First-principles data

| Compound | System | Functional | Remark | Result |
|---|---|---|---|---|
| reaction dmap* → CH3CHCH2N(CH3)CH3* + O* on Ni/Si-terminated NiSi(010) (axes b < a < c) | dmap: 1-dimethylamino-2-propoxide | rev-vdW-DF2 | not checked against measurements | ΔE<sub>r</sub> (each adsorbed species calculated separately) -1.19 eV |
| MoOI<sub>3</sub>_ads → MoI<sub>3</sub>_ads + O_ads on silicon-terminated Mo<sub>5</sub>Si<sub>3</sub>(110) | - | r2SCAN+rVV10//rev-vdW-DF2 | this method puts whole depositions too far uphill | ΔE<sub>r</sub> (each adsorbed species calculated separately) -1.43 eV |
| reaction cyclo[CH2CH2CH2CHCHCH]* → chd* + H* on Si/Ti-terminated C54-TiSi2(131) (axes a < b < c) | chd: 1,3-cyclohexadiene | optB88-vdW//rev-vdW-DF2 | not checked against measurements | ΔE<sub>r</sub> (each adsorbed species calculated separately) 0.15 eV |
| elementary step cyclo[C(CHCH<sub>2</sub>)CCHCHCH]_ads → cyclo[C(CHCH<sub>2</sub>)CCCHCH]_ads + H_ads at the Al-terminated NiAl(100) surface | - | optB88-vdW//rev-vdW-DF2 | not checked against measurements | ΔE<sub>r</sub> (each adsorbed species calculated separately) -0.07 eV |
| NH<sub>2</sub>* + O* → NH* + OH* on Mo/Si-terminated tetragonal MoSi<sub>2</sub>(110) | - | optB88-vdW//rev-vdW-DF2 | not checked against measurements | ΔE<sub>r</sub> (each adsorbed species calculated separately) 0.17 eV |
| splitting of surface-bound CH<sub>3</sub>OH into surface-bound CH<sub>3</sub>O and one H adatom on Ru(10-15) with C6H5C2H5 preadsorbed at an areal density of 1.8 nm⁻² | 1.69 nm² cell, PhEt: ethylbenzene | r2SCAN+rVV10//rev-vdW-DF2 | not checked against measurements | ΔE<sub>r</sub> (each adsorbed species calculated separately) -1.18 eV |
| the reaction CHCHCHCHCCH* → CHCHCH* + CHCCH* on Hf/N-terminated HfN(100) | - | r2SCAN+rVV10//rev-vdW-DF2 | not checked against measurements | ΔE<sub>r</sub> (each adsorbed species calculated separately) 0.23 eV |
| β-Si<sub>3</sub>N<sub>4</sub>(0001) terminated with 6.0 NH<sub>2</sub> and 6.0 NH groups per nm² | reaction N-SiH2(NHtBu)* + NH2 → N-SiH2(NH2)* + NHtBu (ligand's substitution by a radical; following N-H* + SiH2(NHtBu)2 → N-SiH2(NHtBu)* + tBuNH2; the grafted Si is bonded to one NH of the surface), 1.50 nm² cell | RPBE//r2SCAN+rVV10 | not checked against measurements | energy change on going from the separated reactants to the separated products -0.62 eV; reaction energy ΔE, separated reactants → adsorbed products (before desorption) -0.29 eV; desorption energy of the gaseous product -0.33 eV |
| bare GaN(10-10) | reaction Zn(C2H5)2(g) → ZnC2H5* + C2H5* (dissociative adsorption; ZnC2H5 goes to the N atom and C2H5 to the Ga atom) at two top atoms that face each other across a trough (bare Ga and bare N), 1.32 nm² cell | HSE06-D3(BJ)//r2SCAN+rVV10 | not checked against measurements | E<sub>rxn</sub> (product vs. separated reactants) -2.36 eV |
| reaction Ru(chd)(CO)3* → Ru(cyclo[CH2CHCHCHCHCH])(CO)3* + H* on Al/Ru-terminated RuAl(110) | chd: 1,3-cyclohexadiene | RPBE//rev-vdW-DF2 | this method puts whole depositions too far uphill; a ligand is bound by another atom than usual | ΔE<sub>r</sub> (each adsorbed species calculated separately) 0.16 eV |
| otherwise clean Si(001)-2×1 under +1.5% in-plane strain | reaction SiH2Cl* → SiH2* + Cl* (decomposition of an adsorbed fragment; the group's Cl moves to a surface Si atom that is three or more bonds from its site, and its Si atom bonds to a surface Si atom that is two bonds from its site) at the two atoms of one dimer (Si-SiH2Cl and Si-Cl), 2.44 nm² cell | HSE06-D3(BJ)//r2SCAN+rVV10 | not checked against measurements; the reference surface relaxed to a lower form | reaction energy to the product, at the best site found -0.69 eV |
| the reaction SiH3Cl* → SiH3* + Cl* on Si-terminated CoSi2(111) precovered with 3.6 CO per nm² | 1.12 nm² cell | r2SCAN+rVV10//rev-vdW-DF2 | not checked against measurements | ΔE<sub>r</sub> (each adsorbed species calculated separately) -0.52 eV |
| formation of H* and I* from HI* on Si-terminated tetragonal WSi<sub>2</sub>(112) precovered with 14.5 × 10¹⁴ O atoms/cm² | 1.24 nm² cell | r2SCAN+rVV10//rev-vdW-DF2 | not checked against measurements; the surface itself rearranges; the layer rearranges into a lower form than its reference; the layer has a lower arrangement that the search missed; may include a further rebuilding of the surface | ΔE<sub>r</sub> (each adsorbed species calculated separately) -0.96 eV |
| bond scission in cyclo[CH(SiI<sub>2</sub>)CHCHCHCH]* giving (Cp)* and SiI<sub>2</sub>* on the Si-terminated (210) facet of HfSi (cell edges b < c < a) | - | rev-vdW-DF2 | not checked against measurements | ΔE<sub>r</sub> (each adsorbed species calculated separately) -0.42 eV |
| reaction Si3H8* → SiH3SiH2* + SiH3* on Si-terminated MnP-type RhSi(011) (axes b < a < c) precovered with 4.4 CH2CHCH2 per nm² | 1.58 nm² cell | r2SCAN+rVV10//rev-vdW-DF2 | not checked against measurements; the layer rearranges into a higher form than its reference, and a lower one may exist | ΔE<sub>r</sub> (each adsorbed species calculated separately) -1.63 eV |
| amorphous La2Si2O7 | reaction Si-O + NH3 → Si-NH2 + H-O of one molecule with one Si-O bond, lowest found in a search over such bonds | r2SCAN on r2SCAN+rVV10 geometries | the same calculation in r2SCAN+rVV10 missed its lab check on reaction energies; a learned potential made the glass; the search is unsure in glasses with a metal | ΔE<sub>rxn</sub> (vs. free molecule + empty glass, negative = favourable) 0.01 eV |